DFT results

Cu2TiAl in Fm-3m, (001) top surface, current along [110], single crystal with fully diffuse surfaces | r2SCAN + a Boltzmann size-effect model (remark: not checked against measurements; its bulk resistivity comes from a calculation that missed its lab check) | film resistivity ρ at t = 5 nm, T = 295 K: 23.6 micro-ohm cm | film resistivity ρ at t = 10 nm, T = 295 K: 19.7 micro-ohm cm | film resistivity ρ at t = 20 nm, T = 295 K: 17.6 micro-ohm cm
amorphous In-Ga-Zn-O (In:Ga:Zn = 2:1:1), Ga atom (bonded to 5 O; 2.51 Å from the defect) at an O vacancy holding one H (charge +1; as H on metal; the missing O was bonded to 1 In, 1 Ga and 1 Zn; nearest metals Zn at 1.7 Å, In at 2.1 Å, Ga at 2.5 Å, Ga at 3.0 Å and Zn at 3.6 Å) | r²SCAN (remark: such values missed their lab check; a learned potential made the glass; includes a lasting rearrangement of the glass) | gallium-71 quadrupolar coupling C_Q: 11.6 MHz | ηQ: 0.87
(OH + H)/Si(100)-(2×1) (1 OH and 1 H per dimer, all OH on the same side of the row), aniline adsorbed, A = 1.18 nm² per cell | transition-state theory on HSE06-D3(BJ)//r2SCAN+rVV10 (remark: not checked against measurements) | Arrhenius activation energy Ea,des for desorption of the intact molecule, T = 250 °C: 0.73 eV | lg(k_des/s⁻¹), molecular desorption, T = 150 °C: 9.1 | lg(k_des/s⁻¹), molecular desorption, T = 250 °C: 10.7 | lg(k_des/s⁻¹), molecular desorption, T = 350 °C: 11.9 | lg(k_des/s⁻¹), molecular desorption, T = 450 °C: 12.7
adsorbate-free Ge(100) with p(2×2) dimer buckling, SiCl4 adsorbed, supercell area 1.28 nm², p_gas = 10 Pa | transition-state theory on rev-vdW-DF2//r2SCAN+rVV10 (remark: this method missed its lab check on desorption) | log₁₀ of the equilibrium fractional surface coverage of the undissociated molecule at 250 °C, reactions excluded: -8.7
wurtzite GaN in P63mc, Fe on Ga's site next to a vacancy of N, charge 0, spin 2, about Cs symmetry, nucleus: Ga with 4 N at 1.95 Å, 3.22 Å from the atom with the most spin | HSE06 | ⁶⁹Ga quadrupole coupling constant: -3.36 MHz | quadrupolar asymmetry parameter ηQ: 0.02 | spin-up minus spin-down electron count in the atom's Voronoi cell: 0.007 electrons | s-orbital spin population in the atom's PAW sphere: 0.002 electrons | site-projected net spin of p character (PAW sphere): 0.004 electrons | d contribution to the site's PAW-sphere spin magnetisation: 0.002 electrons
α-quartz SiO2(0001) with 9.7 F per nm², surface Si atom (bonded to 2 F and 2 O; 1.3 Å below the surface's top heavy atom; one of 7 alike) | HSE06 ΔSCF on r2SCAN+rVV10 geometries (remark: its lab check passed, but had no case like this) | binding energy Eb of the silicon 2p3/2 level with respect to the vacuum level on a scale anchored to one measured peak: 110.45 eV | Si 2p3/2 chemical shift referenced to the substrate's own Si 2p3/2 line: 0.69 eV
elemental rhodium (Rh) in Fm-3m, #225, migration of a substitutional Zr impurity atom into a neighboring V_Rh, jump distance 2.69 Å, fractional displacement (0, 0.5, 0.5) | r2SCAN + a wind-force scattering model (remark: this method missed its lab check; its sign is often wrong in transition metals) | wind effective valence times resistivity, K, with the current parallel to the atomic jump (negative sign for a wind force along the electron flow): 65 micro-ohm cm
gaseous TaF5(AsH3), name: (arsine)pentafluorotantalum | ωB97M-V without VV10//ωB97X-D3(BJ) | μ_tot: 4.19 D
tetragonal (P42/nmc) ZrO2:Al with Al at a cation-site fraction of 6.25% and compensating V_O at an O-site fraction of 1.56%, coherent with the (001) plane of the polar phase at -1% biaxial strain, in its own most stable orientation, one SQS supercell (Zr30Al2O63) | r2SCAN+rVV10 (remark: not checked against measurements) | shortest edge length of the pseudo-cubic unit cell: 4.993 Å | median of the three pseudocubic lattice parameters: 5.086 Å | long-axis lattice parameter of the pseudocubic cell: 5.204 Å
ruthenium monosilicide (RuSi) in Pm-3m, #221, (1 1 1) face, 16.8 Å slab cleaved between layers 0.84 Å apart to expose Ru and Si on opposite faces, positions optimized in the 1×1 cell, ruthenium lying 2.48 Å below the highest atom of the silicon face | r²SCAN | z − z_bulk (z along the outward surface normal): -0.04 Å | in-plane displacement from the bulk position: 0.00 Å | q_Bader: -0.76 e | closest Ru-Si contact: 2.479 Å
gas-phase reaction MoCl5 + Si(OSiH3)3 → MoCl4 + SiCl(OSiH3)3, second reactant: a molecular model of an E′ centre, which is a threefold Si with an unpaired electron; surface modeled: silica | ωB97M-V//ωB97X-D3(BJ) (remark: not checked against measurements) | ΔrH(298 K): -350.3 kJ/mol | Gibbs free energy of reaction at 100 °C and 1 bar: -345.6 kJ/mol | Gibbs free energy of reaction at 200 °C and 1 bar: -344.0 kJ/mol | Gibbs free energy of reaction at 300 °C and 1 bar: -342.3 kJ/mol | Gibbs free energy of reaction at 400 °C and 1 bar: -340.6 kJ/mol
transition state of the gas-phase ligand exchange TaBr5 + SiH3N(CH3)2 → Ta(N(CH3)2)Br4 + SiH3Br, on the S = 0 spin surface | ωB97X-D3(BJ) | length of the Ta-Br bond being cleaved: 2.71 Å | Ta–Br Mayer BO (bond being broken): 0.55 | length of the Si-N bond being cleaved: 2.23 Å | Si–N Mayer BO (bond being broken): 0.41 | forming Ta–N bond length: 2.13 Å | Ta–N Mayer bond order (forming bond): 0.73